cleavage of the POF2–F bond in gas-phase POF3
functional: B2GP-PLYP-D3(BJ)//ωB97X-D3(BJ)
remark: not checked against measurements
bond dissociation energy at 0 K: 5.97 eV

cleavage of the RuH–Cl bond in gas-phase RuHCl
functional: B2GP-PLYP-D3(BJ)//ωB97X-D3(BJ)
remark: not checked against measurements; a ground state's spin is unsure
bond dissociation energy at 0 K: 3.44 eV

cleavage of the TiF–O bond in gas-phase TiOF
functional: B2GP-PLYP-D3(BJ)//ωB97X-D3(BJ)
remark: not checked against measurements
bond dissociation energy at 0 K: 6.95 eV

the gas-phase dissociation InMeI2 → InMeI + I
functional: ωB97M-V//ωB97X-D3(BJ)
remark: not checked against measurements
bond dissociation energy at 0 K: 2.78 eV

cleavage of the PH2–F bond in gas-phase PH2F
functional: r2SCAN-D4//ωB97X-D3(BJ)
remark: not checked against measurements
bond dissociation energy at 0 K: 4.60 eV

reaction Ru(C2H4)(CO)4(g) → Ru(C2H4)(CO)3(g) + CO(g)
functional: B2GP-PLYP-D3(BJ)//ωB97X-D3(BJ)
remark: not checked against measurements
bond dissociation energy at 0 K: 1.47 eV

the gas-phase dissociation Ge2H6 → GeH2(GeH3) + H
functional: r2SCAN-D4//ωB97X-D3(BJ)
remark: not checked against measurements
bond dissociation energy at 0 K: 3.37 eV

Be–Br bond in gas-phase BeBr
functional: B2GP-PLYP-D3(BJ)//ωB97X-D3(BJ)
remark: not checked against measurements
bond dissociation energy at 0 K: 3.25 eV

gas-phase dissociation SiH3CH2SiH2Me → SiH3CH2SiH2 + CH3, parent molecule: 1,3-disilabutane
functional: ωB97M-V//ωB97X-D3(BJ)
remark: not checked against measurements
bond dissociation energy at 0 K: 3.86 eV

reaction InH3(OH2)(g) → InH3(g) + H2O(g)
functional: CCSD(T)//ωB97X-D3(BJ)
remark: not checked against measurements
bond dissociation energy at 0 K: 0.43 eV

the gas-phase dissociation IrFCl → IrF + Cl
functional: CCSD(T)//ωB97X-D3(BJ)
remark: not checked against measurements; includes a large, rough spin-orbit shift
bond dissociation energy at 0 K: 4.12 eV

the gas-phase dissociation ZrBr4 → ZrBr3 + Br
functional: PBE0-D3(BJ)//ωB97X-D3(BJ)
remark: not checked against measurements
bond dissociation energy at 0 K: 4.20 eV

the gas-phase dissociation SiF3(Me-amd) → SiF2(Me-amd) + F, Me-amd: N,N'-dimethylacetamidinato
functional: B2GP-PLYP-D3(BJ)//ωB97X-D3(BJ)
remark: not checked against measurements
bond dissociation energy at 0 K: 6.88 eV

gas-phase dissociation iBu → iPr + CH2, parent molecule: isobutyl radical
functional: ωB97M-V//ωB97X-D3(BJ)
remark: not checked against measurements
bond dissociation energy at 0 K: 4.09 eV

gas-phase dissociation InMe2(OCH2CF3) → InMe(OCH2CF3) + CH3
functional: ωB97M-V//ωB97X-D3(BJ)
remark: not checked against measurements
bond dissociation energy at 0 K: 2.74 eV

the gas-phase dissociation SnBr3 → SnBr2 + Br
functional: B2GP-PLYP-D3(BJ)//ωB97X-D3(BJ)
remark: not checked against measurements
bond dissociation energy at 0 K: 1.39 eV

cleavage of the AsH(CF3)–H bond in gas-phase AsH2(CF3)
functional: r2SCAN-D4//ωB97X-D3(BJ)
remark: not checked against measurements
bond dissociation energy at 0 K: 3.07 eV

the gas-phase dissociation InCl(OiPr) → In(OiPr) + Cl
functional: CCSD(T)//ωB97X-D3(BJ)
remark: not checked against measurements
bond dissociation energy at 0 K: 1.95 eV

gas-phase dissociation SiHEt2 → SiHEt + C2H5
functional: ωB97M-V//ωB97X-D3(BJ)
remark: not checked against measurements
bond dissociation energy at 0 K: 2.44 eV

gas-phase dissociation AsHMe2 → AsMe2 + H
functional: r2SCAN-D4//ωB97X-D3(BJ)
remark: not checked against measurements
bond dissociation energy at 0 K: 2.97 eV

gas-phase dissociation CHF2CHF → CHF=CHF + F, parent molecule: 1,2,2-trifluoroethyl radical
functional: PBE0-D3(BJ)//ωB97X-D3(BJ)
remark: not checked against measurements
bond dissociation energy at 0 K: 2.50 eV

gas-phase dissociation W(CO)5(CNMe) → W(CO)4(CNMe) + CO, CNMe: methyl isocyanide
functional: ωB97M-V//ωB97X-D3(BJ)
remark: not checked against measurements
bond dissociation energy at 0 K: 1.88 eV

gas-phase dissociation GaMe(O2CH) → Ga(O2CH) + CH3
functional: PBE0-D3(BJ)//ωB97X-D3(BJ)
remark: not checked against measurements
bond dissociation energy at 0 K: 1.08 eV

gas-phase dissociation AlMe(OH)2 → AlMe(OH) + OH
functional: r2SCAN-D4//ωB97X-D3(BJ)
remark: not checked against measurements
bond dissociation energy at 0 K: 5.33 eV